First-principles data

1. VNiSb2 (P63/mmc, hexagonal): HSE06 incompressibility 127 GPa
2. CrPbF6 (I4/mmm, tetragonal), lattice parameters set to PbMoF6 values: r2SCAN mean nearest-neighbour distance 1.913 Å, mean distance d_avg of the 6 nearest atoms from the Cr site 1.838 Å
3. ordered Si0.375Ge0.625 (R3m, rhombohedral), (0001) biaxial strain, ε = +1.5%: PBEsol (remark: doubtful: the gap is so narrow that the bands may be inverted) electron band mass 0.11 m0
4. C7H10O5 (P1, triclinic), at 2 gigapascals: HSE06+BSE lowest direct exciton binding energy 3.488 eV, energy of the first bright exciton 4.968 eV, refractive index at 589 nm including excitonic effects 1.716